{"compound": "NiAl(110), terrace coverage 4.3 Cl/nm²", "system": "etch step *AlCl + *Cl → AlCl2(g) (the Al is an adatom, and takes Cl from the terrace), in-plane supercell area: 0.92 nm2", "method": "r2SCAN+rVV10", "Al-Cl distance at the transition state (a bond that the reaction forms) [Å]": 2.92, "Ni-Cl distance at the transition state (a bond that the reaction breaks, shorter of two) [Å]": 2.60, "Ni-Cl distance at the transition state (a bond that the reaction breaks, longer of two) [Å]": 4.32, "lower bound on the transition state's imaginary frequency [cm-1]": 100}
{"compound": "Ir(111) clean surface", "system": "reaction Cl* + AlMe2* → AlMe2Cl (ligand's removal by a reducing agent's fragment; following AlMe2Cl → AlMe2* + Cl*; the grafted Al is bonded to three Ir of the surface), 1.02 nm² simulation cell", "method": "r2SCAN+rVV10", "Al-Cl distance at the transition state (a bond that the reaction forms) [Å]": 3.02, "Al-Ir distance at the transition state (a bond that the reaction breaks, shortest of 3) [Å]": 2.44, "Al-Ir distance at the transition state (a bond that the reaction breaks, longest of 3) [Å]": 2.65, "Cl-Ir distance at the transition state (a bond that the reaction breaks, shortest of 3) [Å]": 2.37, "Cl-Ir distance at the transition state (a bond that the reaction breaks, longest of 3) [Å]": 3.92, "C-Ir distance at the transition state (a bond that the reaction breaks) [Å]": 2.18}